Calculated properties

crystal; space group; case; method; remark; result
Co4Cu3; I4/mmm; -3% uniaxial strain along [100], other dimensions held; MACE-MPA-0 (machine-learned potential); -; "energy relative to the unstrained cell 9.698 meV/atom; uniaxial stress, positive in tension -9.689 GPa"
CdGeO₂; Cm; -; rev-vdW-DF2; doubtful: it relaxed to a cell whose proportions differ from the given one's by over 8%; volume 13.9 Å³/atom
Ba4SnCl10; I4/m; -; BEEF-vdW; -; calculated smallest direct gap 4.230 eV
PdAgGa2; P4/mmm; -; DFT (PBEsol); -; lowest optical phonon at the zone centre (negative if imaginary) 68.09 cm⁻¹